Simulation summary

A Zn atom (neighbours O at 1.89, 1.97 and 2.04 Å; nearest metal Ga at 2.61 Å; 2.54 Å from the defect) at an O vacancy holding one H (charge 0; as H on metal; the missing O was bonded to 2 Ga and 1 Zn; nearest metals Ga at 1.9 Å, Ga at 2.0 Å, Ga at 2.5 Å, Zn at 2.5 Å and Zn at 3.1 Å) in amorphous Ga-Zn oxide (Ga:Zn = 1:5) was studied in HSE06 on r²SCAN geometries (remark: not checked against measurements; a learned potential made the glass; the isotropic part lacks core polarization; this form is never the stable one in HSE06), where its ⁶⁷Zn isotropic hf coupling equals 112 MHz, its smallest-magnitude ⁶⁷Zn A-tensor principal component equals 100 MHz, its intermediate-magnitude principal value of the ⁶⁷Zn hyperfine tensor equals 111 MHz and its largest-magnitude principal component of the zinc-67 hyperfine interaction equals 125 MHz.